First-principles data

* KSnSb in R3m: GGA-PBEsol (remark: doubtful) effective mass of electrons 0.26 m_e
* CsBaIrH6 in F-43m: AK13 (remark: doubtful) effective mass of electrons 1.35 m_e
* Bi1 O1 P1 Sr4 in I4mm: r2SCAN meta-GGA effective mass of electrons 0.27 m_e
* SbScSeSTe in Cm: HSE06+D3(BJ) effective mass of electrons 0.71 m_e
* HfGeO4 in Cmmm: GGA-PBEsol effective mass of electrons 0.34 m_e
* Rh1 S6 Sc3 in R$\bar{3}$: GGA-PBEsol effective mass of electrons 0.97 m_e
* O3 Si1 Sn1 in R$\bar{3}$: r2SCAN-L effective mass of electrons 0.90 m_e
* Al1 Ba1 N3 Si1 in P2$_1$: GGA-PBEsol effective mass of electrons 0.54 m_e
* As4 Se7 Sn1 in P$\bar{3}$m1: r2SCAN+rVV10 effective mass of electrons 0.17 m_e
* Br1 Fr2 I5 Rb4 in C2/m: r2SCAN meta-GGA effective mass of electrons 0.35 m_e
* B1 Ba1 O3 Rb1 in C2/m: GGA-PBEsol effective mass of electrons 0.56 m_e
* Al1 Mg1 Rh1 Ti1 in F$\bar{4}$3m: MS1 effective mass of electrons 1.30 m_e